## InGaAs2 in P-4m2, He migration by the interstitial mechanism, ordered zinc-blende, charge 0
HSE06 results
2D migration barrier in the (0 0 1) plane: 0.47 eV

## ZrSiO4, Va_O-mediated N_O diffusion, zircon-type, 1- charge state
CCSD(T) embedded in RPA+ results
remark: At the highest saddle the closed shell isn't the lowest electronic state; A doubles amplitude reaches 0.20, so one determinant may be a poor start; this method missed its lab check
migration energy for three-dimensional diffusion: 4.08 eV

## SiC in P63mc, Mn hopping between interstitial positions, 4H, 1+ charge state
HSE06 results
remark: The lowest form's or the saddle's largest moves, in the smaller cell and then in HSE06, add up to over 0.8 Å, so HSE06's value is less sure; At the highest saddle the closed shell isn't the lowest electronic state; If the spin changes on the way, to 2 unpaired electrons, the barrier in r2SCAN in the smaller cell could be as low as 3.01 eV; If the spin changes on the way, to 4 unpaired electrons, the barrier in r2SCAN could be as low as 2.41 eV; If the spin changes on the way, to 4 unpaired electrons, the barrier in HSE06 could be as low as 2.28 eV
2D migration barrier in the (0 0 1) plane: 3.54 eV

## TiSi2 in Fddd, Va_Ti-mediated Ru_Ti diffusion, C54
r2SCAN results
migration barrier height along [0 1 1]: 4.27 eV
energy of the highest-lying transition state in which the impurity atom moves: 4.11 eV
upper bound to the energy barrier for migration in three dimensions: 4.49 eV

## ZnO in P63mc, Si migration by the vacancy mechanism, wurtzite, on Zn's site, paired with a vacancy of Zn, charge 0
HSE06 results
2D migration barrier in the (0 0 1) plane: 2.63 eV

## CaF2 in Fm-3m, Be migration by the interstitial mechanism, fluorite-type, charge +2
HSE06 results
migration barrier in all three dimensions: 0.95 eV

## La3Ag2Sn in Cmmm, vacancy-mediated La self-diffusion, path: the easiest
r2SCAN on a learned potential's paths results
diffusion energy barrier: 0.43 eV

## ZnTe in F-43m, Hf migration by the interstitial mechanism, zinc-blende, charge +2
r2SCAN results
migration barrier in all three dimensions: 0.93 eV